DFT results

Compound & Space group & Theory & Remark & ω$_{max}$(Γ) [cm-1] \\
\hline
orthorhombic lanthanum indate & - & r2SCAN meta-GGA & without LO-TO splitting & 611 \\
Ag6 F12 Ir1 & R$\bar{3}$ & r2SCAN meta-GGA & without LO-TO splitting & 540 \\
Cd5 Cl1 O12 P3 & P6$_{3}$/m & r2SCAN meta-GGA & has imaginary modes; without LO-TO splitting & 1128 \\
Al5 S12 Y3 & Ia$\bar{3}$d & r2SCAN meta-GGA & without LO-TO splitting & 519 \\
Ag2InBS4 & I-4 & r2SCAN meta-GGA & without LO-TO splitting & 595 \\
Mn3 P1 Se8 & R$\bar{3}$m & r²SCAN+rVV10 & without LO-TO splitting & 337 \\
O12 Re1 Sc6 & R$\bar{3}$ & r2SCAN meta-GGA & without LO-TO splitting & 812 \\
Na2Cu3Ge4O12 & P-1 & r2SCAN meta-GGA & without LO-TO splitting & 884 \\
Ba1 Ca1 Ge1 & P4/nmm & r2SCAN meta-GGA & without LO-TO splitting & 212 \\
N1 Sb1 Sr4 Te1 & Cmcm & r²SCAN+rVV10 & without LO-TO splitting & 438 \\
Cl8 Cr1 Li5 & Cmmm & r²SCAN+U & without LO-TO splitting & 388 \\
Hf2 Pd4 Sb4 Zr1 & I$\bar{4}$2m & r2SCAN meta-GGA & without LO-TO splitting & 214 \\
Al2 Cl8 Ti1 & C2/c & r²SCAN+U+rVV10 & without LO-TO splitting & 547 \\
Ag1 As2 Ga3 Se2 & P$\bar{4}$m2 & r2SCAN meta-GGA & without LO-TO splitting & 278 \\
BaCu2F7 & C2/c & r2SCAN meta-GGA & without LO-TO splitting & 546 \\
Cr1 Se3 Si1 & R$\bar{3}$ & r²SCAN+rVV10 & without LO-TO splitting & 576 \\
Sr4Ta2O9 & P63/m & r2SCAN meta-GGA & without LO-TO splitting & 815 \\
In1 La1 Sr2 Te4 & P2/m & r²SCAN+rVV10 & without LO-TO splitting & 147 \\
Ba2 Br1 H1 O1 & P3m1 & r²SCAN+rVV10 & without LO-TO splitting & 891 \\
F6 Rh1 Zn1 & R$\bar{3}$ & r2SCAN meta-GGA & without LO-TO splitting & 612 \\
Ca1 F1 N1 Sr1 & R3m & r2SCAN meta-GGA & without LO-TO splitting & 488 \\
Al1 K3 O3 & C2/m & r2SCAN meta-GGA & without LO-TO splitting & 760 \\
SrZnBi2 & I4/mmm & r²SCAN+rVV10 & has imaginary modes; without LO-TO splitting & 166 \\
F1 Ge4 Na5 O16 Pr4 & I$\bar{4}$ & r2SCAN meta-GGA & without LO-TO splitting & 806 \\